DFT results

## SbAsO4 (P21/m)
r2SCAN+D4 results
net magnetization: 0.00 μB/atom

## terbium niobate (Cmcm, No. 63)
r²SCAN results
remark: 4f moments left out
net magnetization: 0.00 μB/atom

## Heusler Ru2HfSn (Fm-3m)
GGA-PBE results
net magnetization: 0.00 μB/atom

## ordered TiNI<sub>0.5</sub>Br<sub>0.5</sub> (Pmmn, No. 59)
rev-vdW-DF2 results
net magnetization: 0.00 μB/atom

## Li4 Pb1 Rh2 Zn1 (I-42d, No. 122)
r²SCAN results
net magnetization: 0.00 μB/atom

## KTl2GaF6 (Fm-3m)
HSE results
net magnetization: 0.00 μB/atom

## Ca1 O6 Te1 Zr1 (Pna2<sub>1</sub>, No. 33)
r²SCAN results
net magnetization: 0.00 μB/atom

## F7 In1 Li4 (F-43m, No. 216)
r²SCAN results
net magnetization: 0.00 μB/atom

## C1 F2 N2 S2 (Fmm2, No. 42)
r2SCAN+D4 results
net magnetization: 0.00 μB/atom

## Ag1 Bi1 Hf2 O6 (Pmc2<sub>1</sub>, No. 26)
r²SCAN results
net magnetization: 0.00 μB/atom

## MgZnSbN3 (Cc)
r²SCAN results
net magnetization: 0.00 μB/atom

## Al2 Mg3 Si1 Y3 (P-6, No. 174)
r²SCAN results
net magnetization: 0.00 μB/atom